[r2SCAN+rVV10] anatase TiO2 supercell of 16 formula units containing 1 substitutional Be (Ti site) and 1 interstitial Be, relaxed to zero stress, lowest-energy configuration sampled, SG P1, axes as in ideal anatase, a ≤ b (remark: this method missed its lab check; the cell is polar, so this may be a frozen ferroelectric's response): ratio of the soft-mode dielectric strength to the ionic permittivity along c = 0.10